Within DFT (r2SCAN), a Zn atom (bonded to 4 O at 1.91 to 2.06 Å) in amorphous InGaZnO_x (In/Ga/Zn molar ratio 1/1/4) (non-defective cell, melt-quench realization 5) (remark: such values missed their lab check; a learned potential made the glass) is found to have a C_Q(⁶⁷Zn) of -21.7 MHz and an electric field gradient asymmetry parameter of 0.75.

A Zn atom (bonded to 4 O at 1.95 to 2.02 Å) in amorphous InZnO_x (In/Zn = 1/2) (non-defective cell, melt-quench realization 6) was studied in DFT (r2SCAN) (remark: such values missed their lab check; a learned potential made the glass), where its C_Q(⁶⁷Zn) equals -15.7 MHz and its electric field gradient asymmetry parameter equals 0.17.

A Zn atom (bonded to 4 O; 2.55 Å from the defect) at interstitial H (charge +1; as a hydroxyl; nearest metals Zn at 2.2 Å, Ga at 2.5 Å, Zn at 2.5 Å, Zn at 2.9 Å and Ga at 3.0 Å) in amorphous Ga-Zn oxide (Ga:Zn = 1:2) was studied in HSE06 on r2SCAN geometries (remark: such values missed their lab check; a learned potential made the glass), where its C_Q(⁶⁷Zn) equals 22.6 MHz.

Within LAK on r2SCAN geometries, a Zn atom (neighbours O at 2.03, 2.09, 2.10 and 2.15 Å; H at 1.76 Å; nearest metal Zn at 2.79 Å; 1.76 Å from the defect) at interstitial H (charge -1; as H on metal; nearest metals Zn at 1.8 Å, In at 2.0 Å, In at 3.3 Å, In at 3.3 Å and In at 3.4 Å) in amorphous InZnO_x (In/Zn = 5/1) (remark: such values missed their lab check; a learned potential made the glass; usually not the lowest form at this charge) is found to have a C_Q(⁶⁷Zn) of 12.4 MHz and an electric field gradient asymmetry parameter of 0.09.

A Zn atom (neighbours O at 1.96, 1.97 and 1.97 Å; H at 1.63 Å; nearest metal Zn at 2.86 Å; 1.63 Å from the defect) at interstitial H (charge -1; as H on metal; nearest metals Zn at 1.6 Å, In at 1.9 Å, Zn at 2.2 Å, Zn at 3.1 Å and In at 3.2 Å) in amorphous In-Zn oxide (In:Zn = 1:5) was studied in DFT (r2SCAN) (remark: such values missed their lab check; a learned potential made the glass; usually not the lowest form at this charge; includes a lasting rearrangement of the glass), where its C_Q(⁶⁷Zn) equals 15.4 MHz and its electric field gradient asymmetry parameter equals 0.82.

A Zn atom (bonded to 4 O; 3.20 Å from the defect) at an O vacancy (charge 0; the missing O was bonded to 2 In and 1 Zn; nearest metals Zn at 1.2 Å, In at 1.9 Å, In at 2.1 Å, Zn at 3.2 Å and Zn at 3.4 Å) in amorphous InZnO_x (In/Zn = 1/3) was studied in LAK on r2SCAN geometries (remark: such values missed their lab check; a learned potential made the glass), where its C_Q(⁶⁷Zn) equals -26.1 MHz.

Within DFT (r2SCAN), a Zn atom (bonded to 4 O; 3.31 Å from the defect) at an O vacancy (charge 0; the missing O was bonded to 1 Ga and 3 Zn; nearest metals Ga at 1.4 Å, Zn at 1.7 Å, Zn at 1.7 Å, Zn at 2.3 Å and Zn at 3.3 Å) in amorphous InGaZnO_x (In/Ga/Zn molar ratio 1/1/2) (remark: such values missed their lab check; a learned potential made the glass) is found to have a C_Q(⁶⁷Zn) of -22.4 MHz and an electric field gradient asymmetry parameter of 0.44.

Within DFT (r2SCAN), a Zn atom (bonded to 4 O; 3.97 Å from the defect) at an O vacancy (charge +2; the missing O was bonded to 1 Ga and 3 Zn; nearest metals Zn at 2.2 Å, Ga at 2.2 Å, Zn at 2.2 Å, Zn at 2.6 Å and Ga at 3.2 Å) in amorphous In-Ga-Zn oxide (In:Ga:Zn = 2:1:3) (remark: such values missed their lab check; a learned potential made the glass; includes a lasting rearrangement of the glass) is found to have a C_Q(⁶⁷Zn) of 23.1 MHz and an electric field gradient asymmetry parameter of 0.72.